Computed values

| Compound | Symmetry | System | Functional | Remark | Result |
|---|---|---|---|---|---|
| La2ZnCu3 | Pmm2 | - | HSE06 hybrid DFT | - | DOS near EF (about ±0.2 eV) 0.612 states/eV per atom |
| SrPt3In2 | P6/mmm | lattice fixed to that of SrPt3Al2 | PBEsol+SOC | doubtful | DOS near EF (about ±0.2 eV) 0.289 states/eV per atom |
| HfMoNiSi2 | I-4m2 | on the lattice of HfCoNiSi2 | r2SCAN+SOC | - | DOS near EF (about ±0.2 eV) 0.650 states/eV per atom |
| PtCuPTe2 | Cmc21 | - | r2SCAN meta-GGA | - | DOS near EF (about ±0.2 eV) 0.204 states/eV per atom |
| CoCuAl2 | Imm2 | - | PBEsol+SOC | - | DOS near EF (about ±0.2 eV) 0.357 states/eV per atom |
| Ag2ZnVTe4 | I-4 | - | HSE06 hybrid DFT | - | DOS near EF (about ±0.2 eV) 0.330 states/eV per atom; spin polarization near the Fermi level 90.25 %; maximum local spin moment 1.959 μ_B |
| SrPtSi3 | I4mm | - | AM05 | - | DOS near EF (about ±0.2 eV) 0.298 states/eV per atom |
| La2Si | Cmcm | - | HSE03+SOC | - | DOS near EF (about ±0.2 eV) 0.741 states/eV per atom |
| HfCrN | P4/nmm | - | SCAN | - | DOS near EF (about ±0.2 eV) 0.475 states/eV per atom |
| Ta2ZnAl | Amm2 | (001) plane strained biaxially by +3%, remaining dimensions unchanged | GGA-PBEsol | - | DOS near EF (about ±0.2 eV) 0.499 states/eV per atom; average electron speed at the Fermi level 3.779 10⁵ m/s; energy relative to the unstrained structure 35.67 meV/atom; mean in-plane stress σ∥ (positive = tensile) 11.10 GPa |
| Zr2Se | P63/mmc | - | r2SCAN+SOC | - | DOS near EF (about ±0.2 eV) 0.510 states/eV per atom |
| Ba2Pd2SiGe5 | Amm2 | +2.4% shear strain between [010] and [100] | GGA-PBEsol | - | DOS near EF (about ±0.2 eV) 0.352 states/eV per atom; energy relative to the unstrained structure 0.807 meV/atom; shearing stress (τ) 0.697 GPa |